DFT (r2SCAN) gives CuSnSbO6 in P4_2nm, tetragonal a shear modulus G of 98.8 GPa, a modulus of elasticity of 254 GPa, a Poisson's coefficient ν of 0.29, a ρ of 6.61 g/cm^3, a bulk modulus B of 196 GPa and an A^U of 1.5.
DFT (r2SCAN) predicts that Cr5Al in Cmmm, orthorhombic has a m_h* along c of 0.30 m_e, a hole effective mass along a of 0.31 m_e and a b-axis hole effective mass of 0.78 m_e.
r²SCAN shifted to the HSE06 gap gives AgSbO3 in C2/m a long-wavelength index of refraction of 1.99, a clamped-ion dielectric permittivity ε(∞) of 3.96, a 589 nm refractive index of 2.06, a long-wavelength Δn of 0.040, a birefringence at a wavelength of 589 nm of 0.024 and a lowest photon energy with direct absorption coefficient α_dir ≥ 1 μm⁻¹ of 2.49 eV.
DFT (r2SCAN) predicts that Li2RhGa in F-43m, cubic has a ħω_p (intraband, unscreened) of 6.68 eV, a first (lowest) plasmon energy of 5.59 eV, a Q_LSP (−ε′/ε″) at 633 nm of 0.76, a solar absorptance α_s (opaque) of 28 %, a luminous transmittance of a 10 nm thick film of 32 % and an interband ε_2 averaged over 800–2500 nm of 28.